Calculated properties

- amorphous In-Ga-Zn oxide (In:Ga:Zn = 4:1:1), O atom (bonded to 3 In; 3.16 Å from the defect) at an O vacancy (charge +2; the missing O was bonded to 4 In; nearest metals In at 2.2 Å, In at 2.4 Å, In at 2.5 Å, In at 2.7 Å and In at 3.6 Å): LAK on r²SCAN geometries (remark: such values missed their lab check; a learned potential made the glass) ¹⁷O C_Q 5.33 MHz
- amorphous Ga-Zn-O with Ga:Zn = 2:1, O atom (neighbours Ga at 1.92 Å (which has 5 O), Ga at 1.94 Å (3 O), Zn at 2.02 Å (4 O), Zn at 2.08 Å (5 O); 2.94 Å from the defect) at an O vacancy holding two H (charge 0; as two H on metals; the missing O was bonded to 2 Ga and 2 Zn; nearest metals Ga at 2.2 Å, Ga at 2.4 Å, Zn at 2.5 Å, Zn at 2.6 Å and Ga at 3.6 Å): LAK on r²SCAN geometries (remark: such values missed their lab check; a learned potential made the glass) ¹⁷O C_Q -2.72 MHz, quadrupole asymmetry parameter η 0.31